Simulation summary

| Compound | Case | Method | Remark | Base-10 logarithm of the equilibrium fractional coverage of the intact adsorbate at 400 °C, without reactions |
|---|---|---|---|---|
| bare tungsten(110) | MoCl5 adsorbed on a full inhibitor layer of ethanethiol (bound by EtSH → C2H5S* + ½ H2; 6.1 per nm²), less one molecule per cell,, 1.48 nm² cell, gas at 10 Pa | transition-state theory on r2SCAN+rVV10 | not checked against measurements; the inhibitors move aside, over an unknown barrier; with estimated vibrations | 0.0 |